DFT results

When monoclinic TiPd2Cu2 (space group C2/m) is calculated with DFT-r2SCAN, the lightness (L*) is 79, the CIELAB red-green coordinate a* is 0.00, the b* is -1 and the colour coordinate C* (CIELAB) is 1.
When AgNiS2 (space group R-3m) is calculated with DFT-r2SCAN, the lightness (L*) is 68, the CIELAB red-green coordinate a* is -3, the b* is -5 and the colour coordinate C* (CIELAB) is 6.
We ran DFT-r2SCAN on Mg2ZnGa (space group P4/mmm) and found that its lightness (L*) is 87, its CIELAB red-green coordinate a* is 3, its b* is -7 and its colour coordinate C* (CIELAB) is 8.
When tetragonal BaAg3Ge (space group I4mm) is calculated with DFT-r2SCAN, the lightness (L*) is 79, the CIELAB red-green coordinate a* is 1, the b* is -2 and the colour coordinate C* (CIELAB) is 2.